Calculated properties

[r2SCAN] Sb in place of Si at the interface of CoSi2(111) on Si(111), type A, 0.65×10¹⁴ per cm² (remark: an idealized interface; this method failed its lab check): n-type SBH modulation by the interfacial dopant, relative to the undoped contact = -0.06 eV
[r2SCAN with HSE06 band edges] CaAg on Si(111) (remark: this method failed its lab check): n-type Schottky barrier height = 0.43 eV, p-type Schottky barrier height = 0.69 eV
[r2SCAN with hybrid band edges] a-LaO0.91N0.39/GaSb heterojunction (remark: a learned potential made the glass; this method failed its lab check): conduction band offset (LaO0.91N0.39 relative to GaSb) = 1.049 eV, valence band offset (GaSb relative to LaO0.91N0.39) = 1.235 eV
[HSE06 with r2SCAN's spin-orbit shift] HfNI on HfNCl: computed band gap of HfNCl = 3.373 eV, computed band gap of HfNI = 1.367 eV
[r2SCAN+rVV10] tetragonal WSi2(110)/rhombohedral MgTiO3(0001) (remark: this method failed a lab check: work of separation): work of separation per unit area = 0.77 J/m²
[r2SCAN+rVV10] tetragonal VNi3(112)/cubic MgAg(110): work of separation per unit area = 2.94 J/m², shortest interatomic distance across the interface = 2.43 Å, Φ(VNi3) − Φ(MgAg) = 0.98 eV
[r2SCAN+rVV10] monoclinic MoTe2(001)/tetragonal Cs2HgO2(110): shortest interatomic distance across the interface = 3.69 Å, interfacial dipole shift = 0.91 eV
[r2SCAN+rVV10] face-centered cubic Rh(100)/stannite-type Cu2CdSnTe4(001): shortest interatomic distance across the interface = 2.55 Å, interfacial dipole shift = 0.44 eV
[r2SCAN+rVV10 with dielectric-dependent hybrid r2SCAN band edges] tetragonal InGaAs2(001) [zincblende (100)] grown on tetragonal ZnSnAs2(100), fit 3 (remark: not checked against measurements): valence band offset (InGaAs2 relative to ZnSnAs2) = -0.05 eV, conduction band offset (InGaAs2 relative to ZnSnAs2) = -0.09 eV
[r2SCAN+rVV10 with HSE06 band edges] C2/m MgMoO4(010) on Cmcm Al2TiO5(010): valence band offset (MgMoO4 relative to Al2TiO5) = 0.46 eV, conduction band offset (MgMoO4 relative to Al2TiO5) = 0.85 eV
[r2SCAN] Nb2AlC/4H-SiC(0001): interfacial energy σ = 0.51 J/m²
[r2SCAN with HSE06 band edges] Ba/BeTe(110) (remark: this method failed a lab check: a barrier's change between two contacts on one III–V crystal; this method failed a lab check: a barrier's change between two nitrides or other such compounds on Si or Ge): n-type Schottky barrier height = 0.98 eV, p-type Schottky barrier height = 1.42 eV
[r2SCAN with hybrid band edges] a-Hf0.9Al0.1O1.19N0.51/single-layer MoS2 heterojunction (remark: a learned potential made the glass; this method failed its lab check): conduction band offset (Hf0.9Al0.1O1.19N0.51 relative to MoS2) = 1.854 eV, valence band offset (MoS2 relative to Hf0.9Al0.1O1.19N0.51) = 0.437 eV
[HSE06 + SOC] Al0.0625Ga0.9375N/Al0.75Ga0.25N heterostructure, (0001) orientation, at the in-plane lattice constant of AlN: conduction band offset (Al0.75Ga0.25N relative to Al0.0625Ga0.9375N) = 0.876 eV, computed band gap of Al0.0625Ga0.9375N = 3.453 eV, computed band gap of Al0.75Ga0.25N = 5.042 eV
[HSE06 + SOC] In0.6875Al0.1875Ga0.125As/Hg0.4375Cd0.0625Mg0.5S0.8125Se0.125Te0.0625 on InP(110): valence band offset (In0.6875Al0.1875Ga0.125As relative to Hg0.4375Cd0.0625Mg0.5S0.8125Se0.125Te0.0625) = 1.075 eV, computed band gap of In0.6875Al0.1875Ga0.125As = 0.816 eV, computed band gap of Hg0.4375Cd0.0625Mg0.5S0.8125Se0.125Te0.0625 = 1.750 eV
[r2SCAN+rVV10] CoSi2(110)–single-layer ZrSe2 interface: unrelaxed separation energy per unit area = 0.782 J/m², interfacial separation d_int = 2.432 Å, work function Φ of the contact = 5.053 eV, vacuum level with the sheet relative to that without it = -0.038 eV
[r2SCAN+rVV10 with HSE06 band edges] tetragonal AgLaOS(001) grown on orthorhombic SrZrO3(010): valence band offset (AgLaOS relative to SrZrO3) = 1.64 eV, conduction band offset (AgLaOS relative to SrZrO3) = -1.27 eV
[a dielectric-dependent hybrid + SOC] SrHf0.25Ti0.75O3/La0.5Bi0.5ScO3 on BaTiO3(001) (remark: this method failed a lab check: barrier for electrons): conduction band offset (La0.5Bi0.5ScO3 relative to SrHf0.25Ti0.75O3) = 0.864 eV
[r2SCAN+rVV10] film of AgMg(110) on Ti5Si3(10−10): interface separation energy = 2.19 J/m², W_ad (capped at 2γ_metal) = 2.18 J/m², contact angle = 0 °, equilibrium interface separation d_eq = 2.09 Å
[HSE06 + SOC] Si0.125Ge0.8125Sn0.0625/Ge heterostructure, (001) orientation, at the in-plane lattice constant of Ge: conduction band offset (Ge relative to Si0.125Ge0.8125Sn0.0625) = -0.018 eV, valence band offset (Si0.125Ge0.8125Sn0.0625 relative to Ge) = -0.005 eV, computed band gap of Si0.125Ge0.8125Sn0.0625 = 0.739 eV, computed band gap of Ge = 0.716 eV
[r2SCAN+rVV10 with HSE06 band edges] orthorhombic YF3(010) grown on cubic SrZrO3(100): valence band offset (YF3 relative to SrZrO3) = -3.31 eV, conduction band offset (YF3 relative to SrZrO3) = 2.16 eV
[r2SCAN+rVV10 with HSE06 band edges] film of Cu3Au(111) on Ta2O5(110): n-type Schottky barrier height = 2.00 eV
[r2SCAN+rVV10] hexagonal NiSb(10-11)/chalcopyrite CuInTe2(103): shortest interatomic distance across the interface = 2.48 Å, interfacial dipole shift = -0.38 eV
[r2SCAN] interstitial hydrogen segregated at the PtSi(110)/Si0.5Ge0.5(111) interface, at a coverage of 1.25 × 10¹⁴ atoms cm⁻² (remark: another sort of site lies lower; the Fermi level reaches a band edge; an idealized interface; this method failed its lab check): electron injection barrier at the contact = 0.67 eV, p-type Schottky barrier height = -0.08 eV
[r2SCAN+rVV10] fcc Cu(110)/pyrochlore-type La2Zr2O7(110): shortest interatomic distance across the interface = 1.91 Å, interfacial dipole shift = 1.59 eV
[r2SCAN+rVV10] film of Pd(111) on BeAl2O4(100): equilibrium interface separation d_eq = 1.97 Å
[r2SCAN+rVV10 with HSE06 band edges] B35 CoSn(10-10) contact on layered perovskite Ca3Ti2O7(100) (remark: this method failed a lab check: a barrier's change between two metals on one substrate): n-type Schottky barrier height = 0.85 eV, p-type Schottky barrier height = 3.18 eV
[r2SCAN] Al in place of Si at the interface of SiO2 on Si(110), abrupt model, 1.59×10¹⁴ per cm² (remark: energies inside the insulator are largely the cost of charging the slab; an idealized interface; this method failed its lab check): ΔE vs. main interface site (Si site, Si interior) = 0.67 eV, E(Si site, 5th atomic layer of Si) − E(main interface site) = 0.65 eV, E_rel (substitutional, Si atomic layer 3, main interface site = 0) = 0.56 eV, relative energy E_rel on a lattice site in the 1st atomic plane of Si (main interface site taken as zero) = 0.00 eV, substitutional impurity energy on the silicon site in the bulk region of SiO2, referenced to the principal interface site = 1.47 eV
[r2SCAN+rVV10] Im-3m Nb(110) on P2/c ScTaO4(010) (remark: this method failed a lab check: work of separation): work of separation per unit area = 1.95 J/m²
[r2SCAN+rVV10] P21/c La2SiO5(10-1) on I41/amd CaCrO4(101): work of separation per unit area = 1.03 J/m², shortest interatomic distance across the interface = 2.22 Å, interfacial dipole shift = 1.56 eV
[r2SCAN+rVV10 with HSE06 band edges] rhombohedral RbTmS2(0001) grown on tetragonal AgInS2(101) (remark: 4f levels left out): valence band offset (RbTmS2 relative to AgInS2) = 1.34 eV, conduction band offset (RbTmS2 relative to AgInS2) = 3.07 eV
[r2SCAN+rVV10] Pbam PbZrO3(001), distorted by relaxation, on Fm-3m Ag(100) (remark: it rests on a soft mode; an idealized interface; this method failed its lab check): inverse interface capacitance 1/C_i (ions relaxed) = 0.7 m²/F, relaxed-ion EOT penalty = 0.2 Å